Calculations on TlNaCu2Se2 (No. 164) with PET-OMat-S (machine-learned potential) yield a VRH shear modulus G of 17.95 GPa, an aggregate Young's modulus Y (VRH) of 46.94 GPa, a C11 of 93.45 GPa, a C12 of 45.27 GPa, a C13 of 21.65 GPa and a C33 of 42.33 GPa.
Calculations on TlInBi2S4 (R-3m) (1 + 1 superlattice) with PET-OMat-S (machine-learned potential) yield a VRH shear modulus G of 18.73 GPa, an aggregate Young's modulus Y (VRH) of 49.14 GPa, a C11 of 73.40 GPa, a C12 of 25.95 GPa, a C13 of 34.63 GPa and a C33 of 55.42 GPa.
Calculations on SrNb2O6 (Pbam) with GGA-PBEsol yield a VRH shear modulus G of 55.60 GPa, an aggregate Young's modulus Y (VRH) of 145.0 GPa, a highest Γ-point phonon frequency of the simulation cell of 851.0 cm^-1, a Poisson's ratio (Voigt–Reuss–Hill average) of 0.304, a polycrystalline longitudinal elastic wave velocity vl of 6.190 km/s and a vt (polycrystal) of 3.284 km/s.
With PET-OMAD-S (machine-learned potential), we obtain for BaZrN2 (No. 129) a VRH shear modulus G of 24.53 GPa, an aggregate Young's modulus Y (VRH) of 68.20 GPa, a C11 of 131.6 GPa, a C12 of 126.2 GPa, a C13 of 74.03 GPa and a C33 of 132.5 GPa.
Calculations on MgBePN3 (No. 8) with PET-OMAD-S (machine-learned potential) yield a VRH shear modulus G of 92.87 GPa, an aggregate Young's modulus Y (VRH) of 235.8 GPa, a highest Γ-point phonon frequency of the simulation cell of 1071 cm^-1, an E_mix (ref. Mg2PN3 and Be2PN3, both Cmc21) of 116.9 meV per atom, a Poisson's ratio (Voigt–Reuss–Hill average) of 0.270 and a polycrystalline longitudinal elastic wave velocity vl of 9.746 km/s.
Calculations on Sn2GeSi (P3m1) with PET-MAD-S 1.6 (machine-learned potential) yield a VRH shear modulus G of 25.47 GPa, an aggregate Young's modulus Y (VRH) of 65.78 GPa, a C11 of 85.48 GPa, a C12 of 36.05 GPa, a C13 of 30.85 GPa and a C33 of 108.0 GPa.
Calculations on Ta2Ti3Ir (No. 166) with SevenNet-0 (machine-learned potential) yield a VRH shear modulus G of 31.47 GPa, an aggregate Young's modulus Y (VRH) of 88.65 GPa, a C11 of 174.9 GPa, a C12 of 126.6 GPa, a C13 of 166.6 GPa and a C33 of 305.6 GPa.
Calculations on Mg2HgZn2S5 (No. 160) with PET-OMat-S (machine-learned potential) yield a VRH shear modulus G of 21.78 GPa, an aggregate Young's modulus Y (VRH) of 58.08 GPa, a C11 of 90.97 GPa, a C12 of 40.79 GPa, a C13 of 38.37 GPa and a C33 of 105.9 GPa.
Calculations on Cu3RhAl4 (No. 229) with PET-OMat-S (machine-learned potential) yield a VRH shear modulus G of 42.58 GPa, an aggregate Young's modulus Y (VRH) of 115.5 GPa, a highest Γ-point phonon frequency of the simulation cell of 322.5 cm^-1 and a Poisson's ratio (Voigt–Reuss–Hill average) of 0.356.
With SevenNet-l3i5 (machine-learned potential), we obtain for TiZnGa (P-6m2) a VRH shear modulus G of 34.06 GPa, an aggregate Young's modulus Y (VRH) of 93.29 GPa, a C11 of 177.0 GPa, a C12 of 115.3 GPa, a C13 of 94.35 GPa and a C33 of 132.9 GPa.
With SevenNet-l3i5 (machine-learned potential), we obtain for Ti4WCo3 (No. 123) a VRH shear modulus G of 21.94 GPa, an aggregate Young's modulus Y (VRH) of 63.04 GPa, a C11 of 205.5 GPa, a C12 of 143.5 GPa, a C13 of 150.7 GPa and a C33 of 185.1 GPa.
Calculations on Al4P2AsSb (No. 38) with PET-OMat-S+D3(BJ) (machine-learned potential) yield a VRH shear modulus G of 36.64 GPa, an aggregate Young's modulus Y (VRH) of 94.19 GPa, a Poisson's ratio (Voigt–Reuss–Hill average) of 0.285, an empirical Vickers hardness estimate of 5.533 GPa, a polycrystalline longitudinal elastic wave velocity vl of 6.058 km/s and a vt (polycrystal) of 3.320 km/s.
With rVV10, we obtain for HfMoSe2Te2 (No. 164) a VRH shear modulus G of 25.15 GPa, an aggregate Young's modulus Y (VRH) of 61.55 GPa, a C11 of 105.2 GPa, a C12 of 17.62 GPa, a C13 of 16.75 GPa and a C33 of 45.89 GPa.
With GGA-PBEsol, we obtain for YZr5Al4 (No. 123) a VRH shear modulus G of 44.64 GPa, an aggregate Young's modulus Y (VRH) of 115.8 GPa, a C11 of 152.8 GPa, a C12 of 63.74 GPa, a C13 of 70.67 GPa and a C33 of 142.1 GPa.
With GGA-PBEsol, we obtain for CaMg3Bi2N6 (No. 1) a VRH shear modulus G of 41.14 GPa, an aggregate Young's modulus Y (VRH) of 108.5 GPa, a Poisson's ratio (Voigt–Reuss–Hill average) of 0.319, a polycrystalline longitudinal elastic wave velocity vl of 5.270 km/s and a vt (polycrystal) of 2.717 km/s.
Calculations on In6P5N (No. 21) with GGA-PBEsol yield a VRH shear modulus G of 32.96 GPa, an aggregate Young's modulus Y (VRH) of 86.05 GPa, a Poisson's ratio (Voigt–Reuss–Hill average) of 0.305, an empirical Vickers hardness estimate of 4.976 GPa, a polycrystalline longitudinal elastic wave velocity vl of 4.820 km/s and a vt (polycrystal) of 2.551 km/s.